{"formula": "V2Pd", "sg": "Cmcm", "xc": "PET-OMAD-S (machine-learned potential)", "bulk elastic modulus [GPa]": 200}
{"formula": "SrCF", "sg": "C2/m", "xc": "PBEsol", "bulk elastic modulus [GPa]": 57}
{"formula": "Ba3InO", "sg": "Pm-3m", "xc": "PBEsol", "bulk elastic modulus [GPa]": 37}
{"formula": "Cs2ThCl6", "sg": "No. 225", "xc": "PET-OMat-S+D3(BJ) (machine-learned potential)", "bulk elastic modulus [GPa]": 10}
{"formula": "PdAgSn6", "sg": "No. 148", "xc": "MACE-MPA-0 (machine-learned potential)", "bulk elastic modulus [GPa]": 47}
{"formula": "KNaNb2S6", "sg": "No. 8", "xc": "PBEsol", "bulk elastic modulus [GPa]": 35}
{"formula": "TiNiGe", "sg": "P-6m2", "xc": "HSE06", "bulk elastic modulus [GPa]": 172}
{"formula": "Au2Cu3", "sg": "R-3m", "xc": "EAM (force field)", "bulk elastic modulus [GPa]": 137}